Simulation summary

Ca2 Cs3 O6 Pu1 in C2/m, monoclinic | r2SCAN shifted to the HSE06 gap | refractive index along c* at a wavelength of 589 nm: 1.91 | n (E ∥ a, λ = 589 nm): 1.94 | refractive index for 589 nm light polarised parallel to the b-axis: 1.95
Li1 Np2 Rb3 Se6 in C2/m, monoclinic | r2SCAN+rVV10 shifted to the HSE06 gap | refractive index along c* at a wavelength of 589 nm: 2.28 | principal refractive index at 589 nm (28° from b): 2.53 | refractive index at 589 nm for light polarized at 28° to a: 2.56
C15H9BrN2O in P-1, triclinic | r2SCAN+rVV10 shifted to the HSE06 gap | principal refractive index at 589 nm (35° from b): 1.56 | refractive index at 589 nm for light polarized at 35° to a: 1.95 | 589 nm refractive index for polarization 39° off the c-axis: 2.58
C14H20O3S in C2, monoclinic | r2SCAN+rVV10 shifted to the HSE06 gap | 589 nm refractive index for polarization 28° off the c-axis: 1.57 | refractive index for 589 nm light polarised parallel to the b-axis: 1.69 | refractive index at 589 nm for light polarized at 29° to a: 1.75